Calculated properties

Within r²SCAN, IrNb14Ta in Cmmm is found to have an electronic density of states near the Fermi level (within about 0.4 eV) of 1.134 states/eV per atom.